Calculated properties

perovskite CaTiO₃ with 2 Ca replaced by Pb in a supercell of 8 formula units (one quasi-random cell, stress-free, space group P42mc) was studied in r2SCAN+rVV10 (remark: not checked against measurements), where its mean bond length of Ti equals 1.938 Å, its shortest bond of Ti equals 1.824 Å and its effective coordination number of Ti equals 5.5.